DFT results

With DFT (PBEsol), we obtain for the band of the O-H stretch of OH bonded to Si (one mode per cell) at the reacting site before the step O-SiMe3* + Al2Me6 → O-Al2Me5* + SiMe4 (earlier: SiMe3(NMe2) binds at O-H and loses NMe2 as HNMe2) on hydroxylated α-cristobalite SiO<sub>2</sub>(101) (single silanols, 4.9 OH/nm²) (1.6 nm² cell) (remark: not checked against measurements; rough, from few k-points) an infrared intensity per cell, sum of the two in-plane polarizations of 330 km/mol.
With rev-vdW-DF2, we obtain for the band of the symmetric Ru-C stretch of CH3 bonded to three Ru (one mode per cell) at the reacting site after the step GaMe3 → GaMe2* + Me* on bare Ru(0001) (1.0 nm² cell) (remark: not checked against measurements; the product may have lower forms) an IR band intensity per simulation cell (electric field along the surface normal) of 0.2 km/mol.
Calculations on the band of the symmetric Si-Cl stretch of Cl bonded to Si (mixed with the Si-Si stretch of Si bonded to three Cl and Si; motion of the slab's own bonds; one mode per cell) at the reacting site after the step Si-H* + SiCl4 → Si-SiCl3* + HCl on H–Si(100)(2×1) with one Si–H bond per dimer atom (1.2 nm² cell) with rev-vdW-DF2 (remark: not checked against measurements; the product may have lower forms; less sure, as it couples to atoms that were held) yield an IR band intensity per simulation cell (electric field along the surface normal) of 8.8 km/mol.
Calculations on the band of the bend of NH bonded to two Si (2 modes per cell) at the reacting site before the step N-H* + Hf(NMe2)4 → N-Hf(NMe2)3* + HNMe2 on β-Si3N4(10-10) with 4.5 NH2 and 4.5 NH per nm² (1.3 nm² cell) with r2SCAN+rVV10 (remark: not checked against measurements) yield an IR band intensity per simulation cell (electric field along the surface normal) of 0.8 km/mol.